Formula & Symmetry & Method & Result \\
\hline
K2ZrTeO6 & Fm-3m & r2SCAN+rVV10 & ρ 5.06 g/cm³; E_hull (compound itself excluded from the hull) -70 meV atom⁻¹; E_coh 5.09 eV atom⁻¹ \\
Ba4 Br1 Se3 & I4/mmm & r2SCAN+rVV10 & ρ 5.05 g/cm³; E_hull (compound itself excluded from the hull) 6 meV atom⁻¹; E_coh 4.60 eV atom⁻¹; D(EF) 0.27 per eV per atom \\
LuTa3O9 & P21/m & r2SCAN+rVV10 & ρ 9.17 g/cm³; E_hull (compound itself excluded from the hull) 7 meV atom⁻¹; E_coh 7.58 eV atom⁻¹ \\
huntite-type gadolinium gallium borate & - & r2SCAN meta-GGA & ρ 5.17 g/cm³; E_hull (compound itself excluded from the hull) 0 meV atom⁻¹; E_coh 6.15 eV atom⁻¹ \\